Calculated properties

GGA-PBEsol predicts that ordered TiSe0.5S0.5 (space group P-6m2) has a heat of formation of -1.39 eV atom⁻¹.
rev-vdW-DF2 gives C2HfSi (space group P3m1) (remark: doubtful: it includes the strain energy of another functional's geometry) a heat of formation of -0.10 eV atom⁻¹.
GGA-PBEsol gives TaWRu3Co3 (space group P4mm) a heat of formation of -0.12 eV atom⁻¹.
PET-OMAD-S (machine-learned potential) gives CGeSi2 (space group P3m1) a heat of formation of 0.30 eV atom⁻¹.
MS2 gives ordered ZnS0.75Se0.25 (space group P3m1) (remark: doubtful: it includes the strain energy of another functional's geometry) a heat of formation of -0.76 eV atom⁻¹.
PBEsol+D3 predicts that Mg2CdZn2O5 (space group R3m) (R3m order with 10% unlike pairs) (remark: doubtful: it includes the strain energy of another functional's geometry) has a heat of formation of -1.89 eV atom⁻¹.
PET-MAD-S 1.6 (machine-learned potential) gives tin monocarbide (space group Imm2) (remark: doubtful: it includes the strain energy of another functional's geometry) a heat of formation of 1.03 eV atom⁻¹.
r²SCAN gives Al2AsGaSb2 (space group P3m1) a heat of formation of -0.35 eV atom⁻¹.